First-principles data

L21 Cu2HfAl
functional: r²SCAN
net magnetization: 0.0 μB/atom

Hg4TaCl6 (space group Cmcm)
functional: r²SCAN+rVV10
lowest plasma energy Ep over electric-field directions: 0.23 eV
α_sol (flat surface): 58 %
−ε′/ε″ (633 nm): 0.00
reflectivity at 633 nm: 45 %
visible light transmittance of a film 10 nm thick: 73 %
difference in %R between polarizations (λ = 633 nm): 67 points

alpha-As2Te3 (space group C2/m)
functional: optB86b-vdW
ρ_calc: 6.19 g cm⁻³
energy above the convex hull of competing phases: -11 meV atom⁻¹
experiment: density 6 g/cm³ (300 K)

SrGe2Br6 (space group P2_12_12_1, No. 19)
functional: r²SCAN+rVV10
atomic volume: 34 Å³/atom

Na4HfMo4O16 (space group I41/a)
functional: r²SCAN, of the electrons alone, at long wavelengths
refractive index (RI): 1.808
birefringence magnitude: 0.013

Y3TcRuSi3 (space group Cmc2_1, No. 36)
functional: r²SCAN
net transport spin polarization along the majority-spin direction: 0.0 %
lowest plasma frequency ωp along any direction: 1.50 eV
max. eigenvalue of the ωp tensor: 3.34 eV
ρλ product: 27.1 10⁻¹⁶ Ω m²
ρλ along the best axis: 13.6 10⁻¹⁶ Ω m²
ρλ figure of merit along the least favorable axis: 65.9 10⁻¹⁶ Ω m²

La4Nb3O12(AsO4) (space group P-4, No. 81)
functional: HSE
theoretical energy band gap: 5.8 eV

Ta2ReSe6 (space group Cm, No. 8)
functional: GGA-PBE
maximum local magnetic moment: 0.24 μ_B
magnetization: 0.00 T
magnitude of the spin polarization at the Fermi level: 0.0 %
E(lowest non-FM order) − E(FM): -4 meV per magnetic atom

Y3Zn4Te (space group R-3m, No. 166)
functional: r²SCAN
ρ_calc: 6.09 g cm⁻³
energy above the convex hull of competing phases: -4 meV atom⁻¹
cohesive energy Ec: 3.30 eV per atom
D(EF): 0.50 per eV per atom

NaVO3 (space group R3c)
functional: r²SCAN+rVV10
ρ_calc: 3.84 g cm⁻³
energy above the convex hull of competing phases: 38 meV atom⁻¹
cohesive energy Ec: 5.40 eV per atom
experiment: NaVO3 (β, metamunirite, Pnma): density 2.92 g/cm³ (calculated from unit cell, X-ray)

KPtP (space group P2_13, No. 198)
functional: phonons alone in PBEsol, at 300 K
electron λ_mfp(300 K): 10.8 nm

LiCeNH2 (space group Cmcm, No. 63)
functional: r²SCAN+rVV10
atomic volume: 12 Å³/atom

LiRhPdGe (space group Pnma, No. 62)
functional: r²SCAN
ρ_calc: 9.18 g cm⁻³
energy above the convex hull of competing phases: 3 meV atom⁻¹
cohesive energy Ec: 4.37 eV per atom
D(EF): 0.29 per eV per atom

KGeAs (space group R3m, No. 160)
functional: r²SCAN
net magnetization: 0.0 μB/atom

Y2MgCBr4 (space group P-3m1, No. 164)
functional: HSE
theoretical min. direct gap: 1.71 eV

MgZnP2 (space group P4/mmm, No. 123)
functional: r²SCAN
net magnetization: 0.0 μB/atom

Y3Sb5O12 (space group I-43m)
functional: r²SCAN
atomic volume: 16 Å³/atom

KI2Cl (space group P2/m, No. 10), gap: HSE06, wavelength: 589, thickness: 500
functional: r²SCAN+rVV10 with independent particles and HSE06's gap, at long wavelengths
long-wavelength refractive index (IPA): 2.09
long-wavelength birefringence in the independent-particle approximation: 1.101

LiAgBr2 (space group Pmn2_1, No. 31)
functional: r²SCAN
atomic volume: 28 Å³/atom

BaTeO3 (barium tellurite) (space group P-1, No. 2)
functional: r²SCAN
formation energy from the elements: -2.1 eV per atom

Zr2TiGeO8 (space group Cmm2, No. 35)
functional: r²SCAN
atomic volume: 11 Å³/atom

K3AlO3 (space group C2/m)
functional: HSE
theoretical energy band gap: 4.6 eV

Sc2IrIn (space group Fm-3m)
functional: r²SCAN
net magnetization: 0.0 μB/atom

SbPO4 (antimony phosphate) (space group P2_1/m, No. 11)
functional: r²SCAN+rVV10 with independent particles and HSE06's gap, at long wavelengths
long-wavelength birefringence in the independent-particle approximation: 0.108
long-wavelength refractive index (IPA): 1.86